orthorhombic Hf3Rh6Zn2Ga (Immm) by PET-MAD-S 1.6 (machine-learned potential) → shear modulus (Hill average) 72.03 GPa, Young's modulus (Hill average) 193.3 GPa, highest zone-centre vibration of the computed cell 206.6 cm⁻¹, energy of mixing from HfRh2Zn and HfRh2Ga in the Fm-3m structure -2.541 meV/atom, Poisson's ratio (Hill average) 0.342, longitudinal speed of sound in a polycrystal 4.913 km/s
monoclinic In4AlSb3P2 (Cm) by HSE03 → calculated band gap 0.5 eV
TaZnAl2 (I4/mmm) by r²SCAN → phonon-limited resistivity at 300 K 17 μΩ cm
orthorhombic Sr2Ru4Si3Ge (Amm2), 10 GPa by r²SCAN → lattice constant a 5.923 Å, lattice constant b 5.920 Å, lattice constant c 9.636 Å, density 7.239 g/cm³, mean distance to the nearest neighbour 2.513 Å, shortest distance from Ru to its first shell of neighbours 2.333 Å